crystal	space group	theory	enthalpy of formation [eV/atom]
Tl<sub>2</sub>PtSr	Cmcm	DFT (r2SCAN)	-0.54